SrSn<sub>4</sub>Se<sub>4</sub>S in Immm was studied in DFT-PBEsol, where its cell volume per atom equals 26.6 Å³ per atom.
Ba<sub>3</sub>RhC<sub>3</sub>N<sub>3</sub> in P6<sub>3</sub>/m (-1.6% axial strain in the [11-20] direction) was studied in DFT-PBEsol, where its calculated E<sub>g</sub> (direct) equals 1.165 eV.
CuAg<sub>3</sub>Au<sub>3</sub>In<sub>5</sub> in P3m1 was studied in DFT-PBEsol, where its calculated band gap equals 0.00 eV.
Experiment gives CoSi (P213) a formation enthalpy of -100 kJ/mol (298 K). Within BLYP, B20 cobalt monosilicide (remark: doubtful: it includes the strain energy of another functional's geometry) is found to have a formation energy from the elements of -0.21 eV per atom.